According to PBE, InAlP2 (P-4m2) has a me* of 0.25 m₀. According to LDA, SrMg2N2 (P-3m1) (+1.6% biaxial strain in (0001), no Poisson relaxation) (remark: doubtful) has a me* of 0.20 m₀. At the rSCAN level, CdBeSSe (P3m1) shows a me* of 0.21 m₀. According to PBEsol, AlBP2 (P3m1) (biaxial ε∥ = -0.5%, (11-20) plane) (remark: doubtful: the gap is so narrow that the bands may be inverted) has a me* of 0.28 m₀. At the LDA level, ordered Sn0.375Si0.625 (P-4m2) (remark: doubtful: the gap is so narrow that the bands may be inverted) shows a me* of 0.27 m₀. At the r2SCAN+D3(BJ) level, LiBGeSe4 (I-4) shows a me* of 0.71 m₀. According to PBEsol, ScInGaN3 (P3m1) has a me* of 0.37 m₀. According to PBE, cubic cadmium monosulfide (F-43m) (biaxial ε∥ = -2.25%, (111) plane) has a me* of 0.12 m₀. As measured, unstrained CdS (phase not stated) has an electron mass of 0.21 m_e (weighted average over directions). At the GLLB-SC level, RbO (P63/mmc) shows a me* of 1.36 m₀. At the r2SCAN level, zinc-blende AlP (F-43m) shows a me* of 0.32 m₀. At the PBEsol level, zinc monoselenide (P = 2 GPa) shows a me* of 0.10 m₀. When ZnSe (zincblende, F-43m) at ambient pressure is measured, the electron mass is 0.14 m_e (300 K). At the LDA level, MgO (Fm-3m) shows a me* of 0.35 m₀.